Computed values

| crystal | space group | system | theory | remark | defect formation enthalpy ΔH_f [eV] |
|---|---|---|---|---|---|
| Mg6VFeO8 | P4/mmm | neutral Mg vacancy (site 3 of 3), 32-atom cell, from the pure elements | r2SCAN meta-GGA | doubtful: the cells may differ in a second way, such as a distortion that only some of them made, so their differences needn't come from the stated change | 2.26 |
| Ca2 Ga1 In1 N2 | No. 99 | neutral gallium vacancy (V_Ga), 24-atom cell, from the pure elements | DFT (PBEsol) | doubtful | 2.73 |